Simulation summary

rhombohedral RuNi2AgAl4 [R-3m, No. 166], (0001) in-plane biaxial strain of +3.6% by PET-OMat-S (machine-learned potential) → strain-induced change in total energy 29.66 meV per atom, half-trace of the in-plane stress tensor (compression negative) 9.339 GPa
orthorhombic MoRu3 [Imm2, No. 44], -0.75% [001] uniaxial strain by PET-OMat-S (machine-learned potential) → average volume per atom 14.2 A^3/atom
orthorhombic zirconium diantimonide [Fddd, No. 70], under biaxial strain of -2.25% in the (100) plane, other dimensions fixed by DFT (PBE) → average nearest-neighbor distance 3.039 Å, minimum first-shell coordination distance d_min of Sb 3.039 Å, longest Sb–neighbour distance in the first coordination sphere 3.213 Å
tetragonal Cs2LiInI6 [P4/mmm, No. 123], at 2 gigapascals by DFT (PBEsol) → average volume per atom 37.0 A^3/atom